Crystal  System  Theory  Remark  Segregation energy from the film's middle (negative if favorable) [eV per Ge]
freestanding Hf0.5Zr0.5O2 membrane with (100) faces and 6 cation layers, derived from the polar oIII polymorph (Pca2_1)  polar axis c, Hf and Zr in alternate planes, 1×2 cell, bare, doped with 1 Ge for Hf per 51 Å² cell, dopants in the second cation layer at the face with the lower vacuum level before doping  r2SCAN+rVV10  this method missed its lab check; includes the doped film's leaving its phase with the dopants in the middle  -0.025